Calculated properties

LDA predicts that an ultrathin sheet of BN (Fmm2) (3-layer) has a CBM effective mass of 0.42 mₑ. SCAN gives a ScAlO3(11-20) slab (R3c) (10.1 Å thick film) an E_vac − E_CBM of 2.55 eV.